bare α-Al2O3(0001), surface O atom (bonded to 3 Al, and to Zr of the adsorbate; level with the adsorbate-free surface's top heavy atom; one of 3 alike) beside intact adsorbed Zr(NEtMe)4, coverage 0.73 per nm²
functional: r²SCAN+rVV10
d_min(O–Al): 1.78 Å
maximum O–Al bond length: 1.98 Å
O–Zr bond length to the adsorbate: 2.39 Å